crystal	symmetry	case	theory	near-Fermi-level density of states (DOS, window half-width ≈ 0.4 eV) [states/eV per atom]
monoclinic Zr3Pd2Zn7	C2/m	neutral Zr monovacancy (15-fold site), supercell of 36 atoms	r²SCAN+rVV10+SOC	0.668
beta-Ti3Au	-	Mo at the Au position, 25% Mo substitution	optB86b-vdW	1.318